Computed values

Crystal  System  Functional  Remark  ¹⁷⁷Hf A-tensor eigenvalue of smallest magnitude [MHz]  ¹⁷⁷Hf A-tensor eigenvalue of intermediate magnitude [MHz]  Largest-magnitude principal value of the ¹⁷⁷Hf hyperfine tensor [MHz]
monoclinic HfO$_2$  Hf-site Sr paired with Hf-site W, charge -2, spin 1, about C1 symmetry, nucleus: Hf with 7 O at 2.04 to 2.24 Å, 3.39 Å from the atom with the most spin  HSE06 hybrid DFT  hardly checked against measurements for such a metal; the isotropic part lacks core polarization  7.99  8.44  8.97